compound, symmetry, functional, remark, result
AgCuAl3, "P3m1, #156", PET-OMat-S (machine-learned potential), -, shear modulus (VRH average) 21.05 GPa; polycrystalline Young's modulus (Hill) 58.52 GPa; elastic stiffness c11 127.7 GPa; elastic stiffness c12 81.28 GPa; elastic stiffness c13 58.20 GPa; elastic stiffness c33 146.7 GPa
LaMn4Ga8, I4/mmm, PBE, doubtful: it includes the strain energy of another functional's geometry, formation enthalpy -0.25 eV per atom